Crystal; System; Method; Remark; Intrinsic-atomic-orbital (IAO) charge of O (ground state) [e]
amorphous SiO2 on an amorphous InGaZnO4 substrate; "O atom (bonded to 1 H at 0.99 Å and 2 In at 2.08 to 2.14 Å; bonded to the added H; 1.0 Å into the amorphous InGaZnO4 from the interface) at a Ga vacancy with added 2 H (charge -1; 2.4 Å into the amorphous InGaZnO4 from the interface) in a stack"; HSE06; "one small model of the interface; includes a wider rearrangement of the stack; atoms move off their sites"; -0.80
a-Al2O3 on (-201)-oriented β-Ga2O3; "O atom (bonded to 3 Al at 1.71 to 1.95 Å; 2.1 Å from the defect's centre; 0.9 Å into the amorphous Al2O3 from the interface) at an O vacancy (charge +2; 1.9 Å into the amorphous Al2O3 from the interface) in a stack"; HSE06; "one small model of the interface; the glass has partly ordered"; -0.88
Al2O3-on-GaN heterostructure with (0001) substrate orientation; "O atom (bonded to 4 Ga at 1.97 to 2.19 Å; 0.1 Å from the defect's centre; 1.5 Å into the GaN from the interface at the Ga face (0001) of GaN) at an N vacancy (charge +1; 1.5 Å into the GaN from the interface at the Ga face (0001) of GaN) in a stack"; HSE06; "one small model of the interface; the glass has partly ordered; includes a wider rearrangement of the stack; atoms move off their sites"; -0.70
HfO2 on Si(001); "O atom (bonded to 2 Hf at 1.96 to 1.99 Å with an angle of 128°; 4.0 Å from the defect's centre; 2.4 Å into the amorphous HfO2 from the interface) at an O vacancy (charge 0; 3.2 Å into the amorphous HfO2 from the interface) in a stack"; HSE06; one small model of the interface; -0.78
amorphous HfO2 on amorphous In3GaZn2O8; "O atom (bonded to 1 H at 1.01 Å, 2 Hf at 2.27 to 2.33 Å and 1 In at 2.36 Å; bonded to the added H; 0.5 Å into the amorphous HfO2 from the interface) at an O vacancy with added 2 H (charge +4; at the interface) in a stack"; HSE06; "one small model of the interface; includes a wider rearrangement of the stack; the passivant doesn't stay bonded at the defect"; -0.79
amorphous Al2O3 on an amorphous InGa3Zn2O8 substrate; "O atom (bonded to 1 S at 1.67 Å and 2 Al at 1.93 to 1.99 Å; bonded to the added S; 0.1 Å into the amorphous InGa3Zn2O8 from the interface) at an O vacancy with added S (charge +2; 1.4 Å into the amorphous InGa3Zn2O8 from the interface) in a stack"; HSE06; "one small model of the interface; includes a wider rearrangement of the stack; an unsure alignment; atoms move off their sites"; -0.72
amorphous Al2O3 on an amorphous InGaZnO4 substrate; "O atom (bonded to 1 Zn at 1.95 Å, 1 Ga at 1.97 Å and 1 In at 2.21 Å; 2.9 Å from the defect's centre; 5.4 Å into the amorphous InGaZnO4 from the interface) at interstitial O (charge -2; 6.4 Å into the amorphous InGaZnO4 from the interface) in a stack"; HSE06; "one small model of the interface; includes a wider rearrangement of the stack"; -1.04
amorphous Al2O3 on amorphous InGaZn4O7; "O atom (bonded to 1 O at 1.46 Å, 1 Zn at 2.02 Å and 1 In at 2.17 Å; bonded to the added O; 0.6 Å into the amorphous InGaZn4O7 from the interface) at interstitial O (charge 0; 0.3 Å into the amorphous Al2O3 from the interface) in a stack"; HSE06; one small model of the interface; -0.55
HfO2/SiO2/Si(110); "O atom (bonded to 1 Si at 1.63 Å and 2 Hf at 2.10 to 2.40 Å; 2.3 Å from the defect's centre; 0.3 Å into the amorphous HfO2 from the SiO2/HfO2 interface nearest the channel's upper face) at an O vacancy (charge 0; 0.9 Å into the amorphous HfO2 from the SiO2/HfO2 interface nearest the channel's upper face) in a stack"; HSE06; one small model of the interface; -0.85
amorphous ZrO2 on an amorphous Al2O3 substrate; "O atom (bonded to 3 Zr at 2.02 to 2.65 Å; 5.3 Å from the defect's centre; 5.2 Å into the amorphous ZrO2 from the other interface) at an O vacancy (charge +2; 1.8 Å into the amorphous ZrO2 from the interface) in a stack"; HSE06; "one small model of the interface; includes a wider rearrangement of the stack"; -0.79
ZrO2/SiO2/Si(001); "O atom (bonded to 2 Si at 1.65 to 1.66 Å with an angle of 140°; 2.6 Å from the defect's centre; 2.9 Å into the amorphous SiO2 from the Si/SiO2 interface at the channel's upper face) at an O vacancy (charge 0; 2.2 Å into the amorphous SiO2 from the Si/SiO2 interface at the channel's upper face) in a stack"; HSE06; one small model of the interface; -0.91
Hf0.5Zr0.5O2 (orthorhombic, (100) orientation) on SiO2 (amorphous); "O atom (bonded to 1 H at 0.96 Å, 1 Si at 1.80 Å and 1 Zr at 2.25 Å; bonded to the added H; 0.8 Å into the amorphous SiO2 from the interface) at interstitial H (charge +1; 1.0 Å into the amorphous SiO2 from the interface) in a stack"; HSE06; "one small model of the interface; the alloy is an ordered stand-in"; -0.79